- LaAgP₄O₁₂ in P2₁/c, monoclinic: r²SCAN closest P–O contact distance 1.49 Å, closest La–O contact distance 2.45 Å, closest Ag–O contact distance 2.48 Å